Relaxed structures from a DFT study of these cases, among others:
- the reaction Al(acac)2* + F* + Hacac(g) → Al(acac)3* + HF(g) at a top Al atom (originally bonded to 6 F) on α-AlF3(01-12) at its sixfold site
- the reaction Al(acac)3* → Al vacancy + Al(acac)3(g) at a top Al atom (originally bonded to 6 F) on α-AlF3(01-12) at its sixfold site
- the reaction Al* + 3 F* → Al vacancy + AlF3(g) at a top Al atom (originally bonded to 6 F) on α-AlF3(01-12) at its sixfold site
- the reaction Al* + 3 F* + 3 Hacac(g) → Al vacancy + Al(acac)3(g) + 3 HF(g) at a top Al atom (originally bonded to 6 F) on α-AlF3(01-12) at its sixfold site
- the vacancy left by removing a top Al atom (originally bonded to 6 F) and 3 F on α-AlF3(01-12) at its sixfold site
- the etch reaction AlF3(s) + 3 Hacac(g) → Al(acac)3(g) + 3 HF(g) of bulk AlF3 (R-3c)
- the reaction Al(acac)2* + F* + Sn(acac)2(g) → Al(acac)3* + SnF(acac)(g) at a top Al atom (originally bonded to 6 F) on α-AlF3(01-12) at its sixfold site
- the reaction Al* + 3 F* + 3 Sn(acac)2(g) → Al vacancy + Al(acac)3(g) + 3 SnF(acac)(g) at a top Al atom (originally bonded to 6 F) on α-AlF3(01-12) at its sixfold site

They can include metastable forms and reference structures, such as a clean host or a free molecule. Learned potentials proposed many of the starting structures, and made any amorphous part.

A slab (Al48C15F141H21O6), relaxed in r2SCAN+rVV10 with the first 56 atoms held:
231
Lattice="13.872 0 0 0.5614 13.8607 0 0 0 30" pbc="T T F"
F 6.68 0.451 6
F 13.616 0.451 6.001
F 3.353 3.916 6
F 10.285 3.914 6.001
F 6.958 7.379 6.001
F 13.898 7.383 6
F 3.633 10.847 6
F 10.57 10.849 6
F 1.965 0.369 7.363
F 8.901 0.369 7.363
F 3.991 1.794 7.396
F 10.927 1.794 7.397
F 5.574 3.834 7.363
F 12.509 3.834 7.362
F 0.663 5.26 7.395
F 7.6 5.259 7.396
F 2.246 7.3 7.363
F 9.181 7.299 7.362
F 4.272 8.725 7.396
F 11.207 8.725 7.395
F 5.854 10.765 7.363
F 12.791 10.765 7.363
F 0.944 12.19 7.396
F 7.88 12.19 7.396
Al 0.153 0.141 7.579
Al 7.089 0.141 7.579
Al 3.762 3.606 7.579
Al 10.697 3.606 7.58
Al 0.434 7.072 7.579
Al 7.37 7.071 7.579
Al 4.042 10.536 7.579
Al 10.978 10.537 7.579
Al 3.605 0.18 7.966
Al 10.541 0.18 7.967
Al 0.277 3.646 7.966
Al 7.214 3.645 7.967
Al 3.886 7.111 7.966
Al 10.822 7.111 7.965
Al 0.559 10.576 7.966
Al 7.494 10.576 7.966
F 6.93 1.913 8.076
F 13.866 1.913 8.076
F 2.002 3.298 8.083
F 8.938 3.297 8.086
F 3.603 5.378 8.076
F 10.539 5.378 8.075
F 5.611 6.763 8.085
F 12.546 6.763 8.082
F 7.211 8.843 8.075
F 14.147 8.843 8.077
F 2.283 10.227 8.084
F 9.219 10.228 8.083
F 3.883 12.308 8.076
F 10.819 12.308 8.077
F 5.891 13.693 8.084
F 12.827 13.693 8.084
F 4.142 3.344 9.419
F 11.058 3.369 9.441
F 0.817 6.796 9.413
F 7.741 6.798 9.415
F 4.433 10.267 9.413
F 1.123 13.739 9.422
F 11.329 10.264 9.46
F 7.993 13.751 9.457
F 3.339 0.619 9.623
F 10.246 0.576 9.619
F 6.91 4.071 9.616
F 13.832 4.077 9.607
F 3.554 7.545 9.611
F 10.487 7.509 9.615
F 7.186 11.017 9.61
F 14.111 10.999 9.609
F 12.433 0.62 10.802
F 0.954 8.939 10.847
F 7.863 8.945 10.85
F 2.417 10.994 10.85
F 0.694 2.022 10.904
F 7.592 2.022 10.931
F 2.13 4.087 10.855
F 4.259 5.496 10.883
F 5.714 7.538 10.862
F 12.656 7.514 10.852
F 4.57 12.425 10.883
F 11.517 12.372 10.873
F 5.476 0.604 11.019
F 9.061 4.082 10.959
F 11.181 5.462 10.957
F 9.349 10.986 10.951
Al 3.868 3.752 11.127
Al 0.536 7.214 11.114
Al 7.469 7.212 11.117
Al 4.16 10.686 11.113
Al 0.263 0.275 11.152
Al 7.252 0.268 11.21
Al 10.816 3.708 11.191
Al 11.113 10.679 11.232
Al 0.413 3.751 11.325
Al 7.336 3.753 11.344
Al 4.002 7.224 11.338
Al 10.941 7.208 11.339
Al 0.695 10.674 11.332
Al 7.632 10.677 11.322
Al 10.734 0.249 11.384
Al 3.739 0.294 11.366
F 10.416 2.031 11.578
F 3.48 2.062 11.624
F 5.576 3.441 11.601
F 12.551 3.411 11.605
F 7.07 5.526 11.602
F 14.032 5.52 11.597
F 2.254 6.903 11.621
F 9.175 6.899 11.62
F 3.771 8.988 11.617
F 10.7 8.956 11.626
F 12.838 10.309 11.624
F 5.872 10.353 11.599
F 7.377 12.419 11.649
F 14.329 12.426 11.603
F 2.555 13.817 11.601
F 9.514 13.779 11.593
F 13.871 0.709 12.913
F 3.569 4.223 12.879
F 7.119 7.686 12.859
F 14.082 7.695 12.852
F 3.862 11.17 12.851
F 11.206 0.022 12.979
F 7.067 0.699 12.985
F 0.847 3.539 13.036
F 10.574 4.051 12.997
F 7.98 10.304 13.041
F 1.14 10.35 13.03
F 10.854 11.086 13.004
F 4.029 0.041 13.117
F 7.644 3.536 13.072
F 4.379 6.944 13.073
F 11.34 6.917 13.054
F 12.634 4.15 14.313
F 9.281 7.668 14.325
F 11.516 9.053 14.283
F 13.019 11.131 14.337
F 1.331 12.514 14.263
F 8.165 12.468 14.335
F 0.902 5.659 14.405
F 4.568 9.079 14.372
F 4.236 2.174 14.517
Al 3.943 3.915 14.528
F 5.682 4.171 14.499
F 7.869 5.64 14.478
Al 0.612 7.394 14.493
Al 7.56 7.366 14.487
F 2.371 7.602 14.458
Al 4.248 10.813 14.478
F 6.011 11.026 14.455
Al 0.356 0.388 14.588
Al 7.349 0.385 14.703
F 2.108 0.663 14.655
Al 10.905 4.032 14.732
F 9.125 0.576 14.799
Al 0.51 3.887 14.829
Al 11.051 7.427 14.821
Al 7.808 10.756 14.783
Al 11.313 10.775 14.753
Al 0.851 10.857 14.829
Al 3.872 0.4 14.949
Al 7.462 3.86 14.88
Al 4.138 7.351 14.887
F 5.641 0.029 15.012
F 0.181 2.139 14.995
F 9.229 3.496 14.952
F 7.072 2.105 15.079
F 2.32 3.603 15.1
F 10.65 5.692 15.1
F 5.94 7.029 15.09
F 12.862 7.052 15.121
F 0.494 9.033 15.108
F 2.655 10.441 15.067
F 9.525 10.433 15.087
F 3.804 5.568 15.156
F 7.41 8.997 15.174
F 4.133 12.428 15.168
F 10.999 12.471 15.207
F 13.638 13.845 15.711
O 11.268 3.308 16.285
Al 10.183 13.516 16.337
F 0.257 4.299 16.442
F 10.706 7.794 16.43
F 7.272 4.208 16.519
F 3.929 7.819 16.488
O 11.78 10.405 16.471
F 0.709 11.228 16.465
O 7.509 11.289 16.502
O 7.782 0.02 16.564
F 3.78 0.717 16.601
O 10.674 0.852 17.032
H 5.46 9.865 16.991
H 12.261 5.496 17.306
H 12.854 8.148 17.328
C 6.613 11.666 17.303
C 11.75 3.429 17.456
H 4.519 11.306 17.542
C 6.976 0.077 17.623
C 5.464 10.76 17.614
H 6.817 2.19 17.687
H 13.928 9.494 17.73
C 11.897 10.006 17.657
O 10.067 12.333 17.662
H 12.994 12.902 17.791
C 11.648 1.011 17.864
C 11.873 4.794 18.039
C 12.973 9.019 17.97
C 6.686 12.92 17.959
C 12.093 2.285 18.185
H 10.866 5.128 18.315
C 7.032 1.356 18.364
C 12.798 13.677 18.535
H 8.061 1.52 18.705
H 5.537 10.426 18.654
C 11.105 10.492 18.721
C 10.265 11.588 18.686
H 5.959 13.12 18.733
H 12.504 4.796 18.924
H 13.168 0.072 19.034
H 12.752 2.401 19.033
H 12.959 8.712 19.013
H 6.351 1.375 19.21
H 12.104 13.272 19.276
H 11.224 10.003 19.676
H 8.464 11.901 19.772
C 9.54 11.999 19.934
H 9.729 13.057 20.135
H 9.828 11.405 20.798
